First-principles data

1. Ag5GaAs (space group No. 123): DFT-PBEsol N(E) within ~0.2 eV of EF 0.312 states/eV per atom